Simulation summary

Q: What does r2SCAN meta-GGA give for tetragonal AgCu$_{2}$SbTe$_{4}$ in I-42m (+1.5% equibiaxial strain in (110), other strain components zero)?
A: The min. optical phonon freq. at Γ (imag. as negative) is 40.61 cm-1.

Task: estimate the HSE06 hybrid DFT result for tetragonal SrIr$_{2}$As$_{2}$ (strontium iridium arsenide) in I4/mmm.
Answer: min. optical phonon freq. at Γ (imag. as negative) 89.24 cm-1